LaYAuSi3 [Fmmm], neutral Si interstitial, 24-atom cell, from the pure elements; vdW-DF (remark: doubtful: it includes the strain energy of another functional's geometry); ΔE<sub>f</sub> 2.68 eV
Sn4S7Te [Pm], neutral S-on-Sn antisite (site 1 of 4), 24-atom cell, from the pure elements; r2SCAN+SOC (remark: doubtful: it includes the strain energy of another functional's geometry); ΔE<sub>f</sub> 2.73 eV
AlIn<sub>2</sub>BSb<sub>4</sub> [P1], neutral B vacancy (V<sub>B</sub>), 32-atom cell, from the pure elements; SevenNet-l3i5 (machine-learned potential); ΔE<sub>f</sub> -1.76 eV
Ga<sub>3</sub>RuSc<sub>3</sub>Ge<sub>2</sub> [P31m], neutral Sc self-interstitial (Sc<sub>i</sub>), 54-atom cell, from the pure elements; DFT (PBEsol); ΔE<sub>f</sub> 2.58 eV